Task: estimate the PBEsol result for CdSr2Ba3O6 in C2 (remark: doubtful).
Answer: directional harmonic mean hole mass ⟨1/mh*⟩⁻¹ 2.437 m_0

Task: estimate the PBEsol result for CrGa2TeO8 in Cmmm (-2.4% (001) biaxial strain) (remark: doubtful: two programs disagree under PBEsol).
Answer: energy difference ΔE with respect to the unstrained lattice 5.554 meV/atom

Q: What does rev-vdW-DF2 give for SbTeSe4 in C2/c (+0.75% (001) biaxial strain)?
A: The atomic volume is 27.1 Å³/atom.

Q: What does r²SCAN give for calcium selenite in P21/c?
A: The atomic volume is 14.2 Å³/atom.

Q: What does PET-OMAD-S+D3(BJ) (machine-learned potential) give for Sb2SnTeSe4 in P1?
A: The atomic volume is 28.4 Å³/atom.

Q: What does HSE06 give for InKBr3 in R3?
A: The atomic volume is 37.6 Å³/atom.

Task: estimate the LDA result for CH3N3O2S in P-1 (uniaxial [001] strain of +2%).
Answer: theoretical direct band gap 4.314 eV

Task: estimate the r²SCAN result for Au2Cu in Fmmm (I4mm order).
Answer: length of lattice vector c 11.38 Å, mass density 16.25 g/cc and average nearest-neighbor distance ⟨dNN⟩ 2.682 Å

Q: What does optPBE-vdW give for Ag2CdSiTe4 in Ama2 (remark: doubtful: it includes the strain energy of another functional's geometry)?
A: The total energy with respect to the I-42m-ordered phase is 83.74 meV/atom.

Task: estimate the EAM (force field) result for AuAg9 in Pmmm.
Answer: lowest zone-centre optic mode frequency (negative when imaginary) 26.50 cm⁻¹

Task: estimate the LDA result for Ag2HgSiSTe3 in Cm.
Answer: atomic volume 27.2 Å³/atom

Q: What does HSE06 give for YLiPo2 in R-3m?
A: The theoretical bandgap energy is 1.22 eV.